Calculated properties

When a C atom (bonded to 2 H and 2 C; one of 2 alike) of intact adsorbed Ru(EtCp)2 on fluorinated monoclinic HfO₂(001) surface with 7.6 bridging F atoms per nm² (surface coverage 0.95 nm⁻²) is calculated with PBEsol ΔSCF on r2SCAN+rVV10 geometries (remark: not checked against measurements; one of several forms of this termination; the surface is metastable, as it has a lower form), the core-level C 1s binding-energy shift (relative to C bonded to 2 H and 2 C in gaseous Ru(EtCp)2) is -0.18 eV.

We ran RPBE ΔSCF on r2SCAN+rVV10 geometries on a C atom (in C6H6N; bonded to H and 2 C, and to Ru of the surface; C-C 1.43 to 1.44 Å, C-surface Ru 2.17 Å; one of 3 alike) of the adsorbed product of the step aniline → NHPh* + H* (aniline dissociates at a bond to H) on uncovered (0001) face of ruthenium (surface coverage 0.99 nm⁻²) (remark: not checked against measurements; the product may have lower forms) and found that its core-level C 1s binding-energy shift (relative to C bonded to H and 2 C in gaseous aniline, C-C 1.39 to 1.40 Å, after adding the adsorbate-free surface's work function) is -0.70 eV.

We ran HSE06-D3(BJ)//r2SCAN+rVV10 on the reaction H2O(g) + C2H5* → OH* + C2H6(g) (exchange with a surface group; the molecule's H atom bonds to the surface group's C atom, and the rest of the molecule stays on the surface) at a surface Al atom on otherwise bare AlN(112̄0) surface (an adjacent N capped with H, A_cell = 1.07 nm²) (remark: not checked against measurements) and found that its E(separated products) − E(separated reactants) is -1.45 eV.

When an Al adatom on Fe(100) is calculated with RPBE (remark: the same calculation in r2SCAN+rVV10 missed its lab check on barriers), the adatom migration barrier for hopping in the most favorable direction is 0.714 eV and the E_a (exchange mechanism, adatom with surface atom) is 0.572 eV.

We ran RPBE on r2SCAN geometries on vacancy-assisted In migration in IrSi (iridium monosilicide) (Pnma, orthorhombic) (Si sublattice, paired with V_Si, lattice parameters b < a < c) (remark: not checked against measurements; an upper bound; activation energies built on it missed their lab check) and found that its migration energy along [010] is 1.39 eV, its in-plane (001) migration barrier, upper bound is 2.23 eV, its upper bound on the migration barrier for three-dimensional diffusion is 2.41 eV and its maximum saddle-point energy of the dopant-moving jumps, with the lowest dopant–vacancy pair as zero is 0.58 eV.

We ran ωB97X-D3(BJ) on the homogeneous gas reaction in which Rh(C₂H₅)Cl₂ and Zn(C₂H₅)₂ swap ligands to yield Rh(C₂H₅)₂Cl and Zn(C₂H₅)Cl and found that its Rh-C bond length in the first product (bond formed by the reaction) is 1.99 angstrom, its Mayer bond order of the first product's new rhodium–carbon bond is 1.03, its first product's Hirshfeld charge on rhodium is 0.34 e, its distance between the newly bonded Zn and Cl atoms in the second product is 2.11 angstrom, its Mayer bond order of the second product's new zinc–chlorine bond is 1.02 and its Hirshfeld atomic charge of Zn in the second reaction product is 0.50 e.

When a substitutional K atom in W (wolfram) (Im3̄m, cubic) is calculated with r²SCAN, the Bader charge on K is 0.39 e, the magnetic moment on the K atom is 0 Bohr magnetons, the Ω_rel is 5.7 Å3 and the nearest K–W separation is 2.81 angstrom.

We ran r2SCAN on HSE06 geometries on Mn substituting for Ga in zinc-blende gallium monoarsenide (charge -1, spin 5/2, about Td symmetry, nucleus: Ga with 4 As at 2.42 to 2.47 Å, 4.02 Å from the atom with the most spin, mean of 12 alike) and found that its spin-up minus spin-down electron count in the atom's Voronoi cell is 0.014 electrons.

We ran r²SCAN on interstitial N in wurtzite BeO (P63mc) (in the lowest form on its migration path) (remark: not checked against measurements) and found that its relaxation volume in charge state -3 with the Fermi level at the valence band maximum is 24.0 Å3 and its relaxation volume for q = -3, E_F at the CBM is 0.3 Å3.

When Li/Ta co-doped zinc-blende AlN (16.7% Li and 16.7% Ta, as fractions of cation sites) (fully relaxed, single Al₃₂Li₈Ta₈N₄₈ SQS) is calculated with LDA (remark: not checked against measurements), the E − E_wz is 55.4 meV per formula unit.

When breaking of the Hf–O bond of cluster Hf(OH)₃–OTi(OH)₃ (model of doped or mixed HfO₂) by HF₂⁻ ions in water (1 M etchant, 3 extra explicit solvent waters, competing path to the lowest found, bond from metal to incoming group forms first) is calculated with PBE0-D3(BJ)/SMD//B3LYP-D4 (remark: this method missed its lab check; the metal has fewer neighbors than in many solids, so may react far more easily than its film; the metal may hold too few waters; ωB97M-V's barriers on metals are below measured ones; forms with a further bridge, which can be much lower, were left out), the maximum Gibbs energy rise from the reactants or any minimum to a later transition state at 25 °C is 81.4 kJ mol⁻¹.

We ran r2SCAN+rVV10//rev-vdW-DF2 on the decomposition of CH₂CHCH₂* to CH₂CHCH* + H* over Al/Rh-terminated RhAl(110) in the presence of coadsorbed Al(CH₃) (4.0 nm⁻²) (periodic surface cell of 1.01 square nanometres) (remark: the same calculation in rev-vdW-DF2 missed its lab check on clean surfaces' barriers) and found that its forward barrier E_a,fwd, referenced to the adsorbed reactant is 1.15 eV, its E_TS − E(separately adsorbed products) is 0.62 eV and its transition-state energy relative to that on the clean surface, both referenced to the gas phase is 0.30 eV.